Simulation summary

[RPBE] a single Cu adatom on W(110), with half a layer of O in threefold hollows (2×1) (remark: the same calculation in r2SCAN+rVV10 missed its lab check on metal adatoms): E_ads (vs. isolated atom, negative = bound) = -2.325 eV
[PBEsol] one Ru atom adsorbed on the Cu(111) slab with an applied equibiaxial tensile strain of 1.5% (remark: the same calculation in r2SCAN+rVV10 missed its lab check on metal adatoms): E_ads (vs. isolated atom, negative = bound) = -3.889 eV